Q: What does DFT-PBEsol give for polar o-Hf0.5Zr0.5O2 with 3.12% of the cations replaced by Sr and 1.56% of the O sites left vacant as compensation ((111) thin film under 0% epitaxial strain, equal biaxial, one Zr16Hf15SrO63 SQS supercell, single-domain, Cartesian 1 along the longest lattice vector of the polar cell, 3 along +P with fluorite as the zero of polarization) (remark: not checked against measurements)?
A: The piezoelectric stress coefficient e33 is -1.39 C/m², the piezoelectric stress coefficient e31 is -1.37 C/m², the piezoelectric stress coefficient e32 is -1.62 C/m², the piezoelectric stress coefficient e15 is -0.23 C/m² and the piezoelectric stress coefficient e24 is 0.65 C/m².

Task: estimate the PBEsol ΔSCF on r2SCAN+rVV10 geometries result for a C atom (in C2H5; bonded to 2 H and C, and to Ga of the surface) of reacted GaEt3 (split into C4H10Ga (on O) and C2H5 (on Ga)) on bare amorphous InGaZnO4 (coverage 0.86 per nm²) (remark: its lab check passed, but had no case like this; one small patch, and a learned potential made the glass; other products may be lower).
Answer: C 1s core-electron binding energy (CEBE) from the adsorbate-free substrate's vacuum level on a scale anchored to one measured line 289.47 eV

Q: What does HSE06 on r2SCAN geometries give for (111) cleavage with As replacing Si atoms at the fracture plane in Si (elemental silicon) in Fd-3m (arsenic sheet concentration 1.95/nm², equivalent to 1 in every 4 primitive planar cells, neutral supercell, split at an interlayer distance of 2.36 Å) (remark: not checked against measurements; may depend on the slab's thickness; less certain, as the guest may lift the face's reconstruction)?
A: The segregation energy per As atom from the bulk to the relaxed fracture surface (negative for an embrittler) is -1.70 eV, the relative change in relaxed work of separation with respect to the pure crystal is -17.4 % and the ideal work of separation to form two relaxed surfaces is 2.53 J m⁻².

Task: estimate the ωB97X-D3(BJ) result for gaseous WOF4⁺ (doublet, cation of: tetrafluorooxotungsten).
Answer: W–O interatomic distance 1.839 Å, shortest central atom–ligand distance d(W–F) 1.786 Å, longest W–F distance from the central atom to a ligand 1.805 Å, narrowest F–W–F angle 95 degrees, widest angle at tungsten between two W–F bonds 162 degrees and smallest ∠(F–W–O) 81 degrees

Task: estimate the PBEsol ΔSCF on r2SCAN+rVV10 geometries result for a surface Al atom (bonded to 3 N, and to Br of the adsorbate; 0.1 Å above the adsorbate-free surface's top heavy atom) beside reacted HBr (split into Br (on Al) and H (on N)) on bare AlN(10-10) (coverage 1.08 per nm²) (remark: its lab check passed, but had no case like this; its calibration, in a metal, may not carry over; other products may be lower).
Answer: Al 2p3/2 core-electron binding energy (CEBE) from the adsorbate-free substrate's vacuum level on a scale anchored to one measured line 78.21 eV

Q: What does r2SCAN+rVV10 give for one Cl2 molecule in amorphous SiO2 (at one cell's bottleneck, in a ring of 9 Si and 9 O atoms, centred 2.46 Å from the nearest atom of the undisturbed glass, closest contact Cl to O 2.85 Å) (remark: a learned potential made the glass)?
A: The length of the jump through the saddle point is 2.2 Å, the greatest start-to-end displacement of an atom of the glass matrix in the activated hop is 0.2 Å, the saddle-point energy of that single hop relative to its higher-energy endpoint (lower-precision settings) is 0.18 eV and the Em of that single hop from its lower-energy site (coarser settings) is 0.36 eV.

Q: What does r2SCAN+rVV10 give for the reaction C4H7O* + H2O → butanal + OH* at a full inhibitor layer of butanal (bound by butanal → C4H7O* + ½ H2; 3.8 per nm²) on bare Ru(0001) (1.57 nm² cell)?
A: The dTS(H–C) of the bond formed in the reaction is 1.35 Å, the O–H separation at the saddle point for the bond that breaks is 1.37 Å, the smallest of the 3 scissile carbon–ruthenium bond distances at the transition state is 2.16 Å, the longest of the 3 scissile C–Ru bond lengths in the TS geometry is 3.69 Å, the shorter of the two scissile oxygen–ruthenium bond distances at the transition state is 2.03 Å and the longer of the two scissile O–Ru bond lengths in the TS geometry is 3.32 Å.

Q: What does B2GP-PLYP-D3(BJ)//ωB97X-D3(BJ) give for the gas-phase dissociative ionization e⁻ + SiI(OMe) → SiI + OCH3⁺ (rearranged) + 2 e⁻ (remark: not checked against measurements)?
A: The thermodynamic threshold energy at 0 K is 11.84 eV.

Q: What does scalar-relativistic r2SCAN give for the Cr–In pair (neutral atoms, isolated) (lowest-energy electronic state found)?
A: The energy of the next electron configuration found above the lowest at 1.5 Å separation is 0.24 eV, the energy of the next electron configuration found above the lowest at 1.6 Å separation is 0.06 eV, the energy of the next electron configuration found above the lowest at 1.8 Å separation is 0.45 eV, the energy of the next electron configuration found above the lowest at 2 Å separation is 0.26 eV, the energy of the next electron configuration found above the lowest at 2.2 Å separation is 0.10 eV and the energy of the next electron configuration found above the lowest at 2.4 Å separation is 0.07 eV.

Q: What does rev-vdW-DF2 give for an adlayer of CO on Mo(110) (1.12 nm² cell)?
A: The WF at 7.1 per nm² is 6.35 eV, the average net Bader charge on each adsorbate at 7.1 nm^-2 is -0.63 e, the WF at 8.9 per nm² is 6.42 eV, the average net Bader charge on each adsorbate at 8.9 nm^-2 is -0.49 e, the WF at 10.7 per nm² is 6.63 eV and the average net Bader charge on each adsorbate at 10.7 nm^-2 is -0.40 e.

Q: What does harmonic transition-state theory on RPBE//rev-vdW-DF2 give for formation of cyclo[CCH2CH2CHCCH2CH2CH]* and H* from cyclo[CCH2CH2CHCHCH2CH2CH]* on the Ir(111) facet?
A: The decadic logarithm of the forward rate coefficient in s⁻¹ at 200 °C is 10.9, the decadic logarithm of the forward rate coefficient in s⁻¹ at 300 °C is 11.2, the decadic logarithm of the forward rate coefficient in s⁻¹ at 400 °C is 11.5 and the 300 °C reverse rate constant per site at unit coverages, log10(k/s⁻¹) is 7.4.

Q: What does transition-state theory on optB88-vdW//r2SCAN+rVV10 give for the reaction [C4H9S]* + Ru(tmm)(CO)3 → [C4H9S]Ru(tmm)(CO)2* + CO (Ru(tmm)(CO)3 = tricarbonyl(trimethylenemethane)ruthenium) at a full inhibitor layer of butanethiol (bound by BuSH → C4H9S* + ½ H2; 5.6 per nm²) on pristine TiN(100) (A = 1.78 nm², P = 10 Pa) (remark: not checked against measurements; from a constrained structure, not a true saddle; the reference layer relaxed to a lower form; with estimated vibrations)?
A: The log10 of the reaction probability per impingement at T = 250 °C is -51.9.